AlLaN [#129]
functional: r²SCAN+rVV10
heat of formation: -1.1 eV atom⁻¹

FeHfP [#62]
functional: r²SCAN
heat of formation: -1.0 eV atom⁻¹

Cd6IMg6P23Sn12 [#1]
functional: HSEsol
heat of formation: -0.2 eV atom⁻¹

B3In2O9Tl [#15]
functional: r²SCAN+rVV10
heat of formation: -2.1 eV atom⁻¹

InF [Cmcm]
functional: optB86b-vdW
heat of formation: -1.7 eV atom⁻¹

B2 cobalt aluminide
functional: GGA-PBEsol
heat of formation: -0.6 eV atom⁻¹
lab value: formation enthalpy = -26.4 kcal/mol (298 K)

CsLaO7V2 [#194]
functional: r²SCAN
heat of formation: -2.9 eV atom⁻¹

Eu2O11Te4 [#15]
functional: r²SCAN
heat of formation: -1.8 eV atom⁻¹